1. ordered Ga0.8Al0.2P (R3m), +0.8% (0001) biaxial strain: DFT-LDA computed bandgap energy 1.43 eV
2. Al6AsGa2N4Sb3 (Cm), ε_[010] = +3%, uniaxial: DFT (PBEsol) computed bandgap energy 0.00 eV
3. Hg5Pb3Se8 (P3m1), lattice parameters set to Pb3Hg5S8 values: DFT (PBEsol) (remark: doubtful: the gap is so narrow that the bands may be crossed or inverted) computed bandgap energy 0.06 eV
4. Au4In (Imma): HSE06 hybrid DFT computed bandgap energy 0.00 eV